First-principles data

ZrHf3Si4 [No. 6]
functional: GGA-PBE
mean distance from the Hf site to its 7 nearest neighbours: 2.765 Å

Zr2WHfSi4 [No. 6]
functional: LDA
mean distance from the Hf site to its 7 nearest neighbours: 2.707 Å

W3Hf4MoSi8 [Pm]
functional: GGA-PBEsol
mean distance from the Hf site to its 7 nearest neighbours: 2.693 Å

HfCSe4 [C2/m]
functional: GGA-PBEsol
mean distance from the Hf site to its 7 nearest neighbours: 2.836 Å